DFT results

In experiments on Li2Te (Fm-3m), the cohesive energy is 2.97 eV per atom (heats of formation). In experiments on Li2Te (fluorite, Fm-3m), the density is 3.39 g/cm³ (X-ray).
Q: What does r2SCAN+rVV10 give for antifluorite dilithium telluride (NM calculation)?
A: The ρ is 3.45 g/cc and the cohesive energy per atom is 3.09 eV per atom.

Q: What does r2SCAN+U give for trinickel tellurate (space group R3, #146)?
A: The ρ is 6.36 g/cc and the E_compound − E_competing phases is -39 meV per atom.

Q: What does r²SCAN give for Pd4CuAl (space group C2/m)?
A: The ρ is 10.19 g/cc, the E_compound − E_competing phases is 8 meV per atom, the cohesive energy per atom is 4.48 eV per atom and the Fermi-level density of states is 0.32 per eV per atom.

Q: What does r2SCAN+rVV10 give for YTiGe (space group I4/mmm)?
A: The ρ is 5.53 g/cc, the E_compound − E_competing phases is -48 meV per atom, the cohesive energy per atom is 5.27 eV per atom and the Fermi-level density of states is 0.44 per eV per atom.